{"compound": "elemental silicon", "system": "H-Au pair (Hᵢ–Au_{Si}), charge -1, spin 1/2, about C1 symmetry, nucleus: Si with 4 Si at 2.36 to 2.37 Å, 5.95 Å from the atom with the most spin", "method": "DFT-HSE06", "remark": "the isotropic part lacks core polarization", "²⁹Si isotropic hyperfine coupling constant [MHz]": -17.8, "anisotropic part b of the silicon-29 hyperfine interaction (where A∥ = a + 2b) [MHz]": -4.07}
{"compound": "4H-carborundum", "system": "vacancy-Cl pair (Vac_{C}–Cl_{C}), 4H polytype, charge +2, spin 1/2, on the quasi-cubic site of C and the quasi-cubic site of C, about C1 symmetry, nucleus: Si with 3 C at 1.87 to 1.90 Å and 1 Si at 2.65 Å, with the most spin", "method": "r2SCAN on HSE06 geometries", "remark": "the isotropic part lacks core polarization", "²⁹Si isotropic hyperfine coupling constant [MHz]": -262, "anisotropic part b of the silicon-29 hyperfine interaction (where A∥ = a + 2b) [MHz]": -31.7}